gas-phase ligand exchange Sn(CH3)4 + Si(CH3)3(N(CH3)2) → Sn(N(CH3)2)(CH3)3 + Si(CH3)4
functional: ωB97X-D3(BJ)
Sn-C distance (reacting bond in the first reactant): 2.14 Å
Sn-C Mayer bond order (reacting bond in the first reactant): 1.02
Hirshfeld charge on the Sn in the first reactant: 0.52 e
Si-N distance (reacting bond in the second reactant): 1.74 Å
Si-N Mayer bond order (reacting bond in the second reactant): 1.07
Hirshfeld charge on the Si in the second reactant: 0.41 e